Calculated properties

crystal, space group, system, method, remark, "lowest principal value of the elastic dipole (positive if it expands the crystal) (charge +1, Fermi level at the valence band top) [eV]", "middle principal value of the elastic dipole (positive if it expands the crystal) (charge +1, Fermi level at the valence band top) [eV]", "highest principal value of the elastic dipole (positive if it expands the crystal) (charge +1, Fermi level at the valence band top) [eV]"
InGaZnO4, "P2/m, #10", "pair made of a substitutional W impurity at the In site and Zn on the Ga site, ordered-cation model, ground-state structure for each q", DFT (r2SCAN), the supercell may bias an open shell's anisotropy; not checked against measurements, -0.9, 2.5, 6.8